crystal; space group; system; theory; remark; result
C4H6O2; Fdd2; -; LAK; doubtful; orientationally averaged effective hole mass (harmonic average) 4.754 m_e
In2NaBr3; C2/m; C2 atomic arrangement with 50% mixed pairs; r2SCAN; -; "orientationally averaged effective hole mass (harmonic average) 0.609 m_e; energy difference ΔE with respect to the Immm ordered configuration 0.335 meV per atom"
MnCs2F4; I4/mmm; -; LMBJ; not the ground state; "orientationally averaged effective hole mass (harmonic average) 1.681 m_e; largest single-site spin moment (m_max) 4.648 μ_B"
Al8P5As3; Amm2; on the lattice of Al8P5Sb3; LDA; -; orientationally averaged effective hole mass (harmonic average) 0.287 m_e
BaSe2Mo2O11; Cmc21; -; r2SCAN; -; orientationally averaged effective hole mass (harmonic average) 3.657 m_e
BiCu2LaO2Te2; Cmm2; ordered, space group Cmm2; r2SCAN; doubtful; orientationally averaged effective hole mass (harmonic average) 0.542 m_e
CuScSe2; P3m1; -; PBEsol; -; "orientationally averaged effective hole mass (harmonic average) 0.289 m_e; G_Hill 30.65 GPa; modulus of elasticity (Hill average) 81.54 GPa; single-crystal elastic constant C11 130.2 GPa; single-crystal elastic constant C12 58.74 GPa"
PbZn2O3; Immm; at 5 GPa; TASK; doubtful; orientationally averaged effective hole mass (harmonic average) 0.896 m_e
alpha-quartz GeO2; -; -; PBEsol; doubtful; orientationally averaged effective hole mass (harmonic average) 5.256 m_e
WBi2O6; Aea2; ε_biax = -1.5% in the (001) plane; GAM; -; orientationally averaged effective hole mass (harmonic average) 4.417 m_e
Bi2OS2; P4/nmm; ε_biax = -0.75% in the (001) plane; LDA; -; orientationally averaged effective hole mass (harmonic average) 0.208 m_e
Te2O2SeS; Pm; ε_biax = +1% in the (001) plane; r²SCAN+D3(BJ); -; "orientationally averaged effective hole mass (harmonic average) 0.714 m_e; median of the energy distribution of optical transitions 4.142 eV; strain energy per atom 0.983 meV per atom; mean in-plane stress (negative in compression) 0.856 GPa"
Ga7InSe7S; P3m1; ε_biax = +1% in the (0001) plane; rev-vdW-DF2; -; "orientationally averaged effective hole mass (harmonic average) 0.162 m_e; strain energy per atom 1.432 meV per atom; mean in-plane stress (negative in compression) 0.994 GPa"
orthorhombic TiBaO3; -; -; r2SCAN; doubtful; orientationally averaged effective hole mass (harmonic average) 1.467 m_e
HfAlScMgO6; R3; lattice fixed to that of MgAlGaHfO6; BLYP; doubtful; orientationally averaged effective hole mass (harmonic average) 1.284 m_e
Ga3In2P4As; R3m; -; r2SCAN; -; orientationally averaged effective hole mass (harmonic average) 0.231 m_e
AuNa2K3O2Te; P-4m2; -; LDA; -; orientationally averaged effective hole mass (harmonic average) 1.199 m_e
C2N2O6S2; C2/c; -; TASK; doubtful; orientationally averaged effective hole mass (harmonic average) 7.034 m_e
t-HfO2; -; uniaxial [110] strain of +1.6%; HSE06; doubtful; orientationally averaged effective hole mass (harmonic average) 1.473 m_e
CuCN; P6mm; -; SCAN+rVV10; -; orientationally averaged effective hole mass (harmonic average) 2.056 m_e
Bi3SbSe3; P21/m; -; r2SCAN; -; orientationally averaged effective hole mass (harmonic average) 0.192 m_e
rhombohedral S; R-3; pressurized to 1 GPa; HLE17; -; orientationally averaged effective hole mass (harmonic average) 3.173 m_e
Zn2Pb4S3Se3; C2/m; -; vdW-DF-cx; doubtful: the gap is so narrow that the bands may be inverted; orientationally averaged effective hole mass (harmonic average) 0.199 m_e
C3NH5I; -; two-dimensional structure, lattice fixed to that of C3NH5Br; r2SCAN; doubtful; orientationally averaged effective hole mass (harmonic average) 2.267 m_e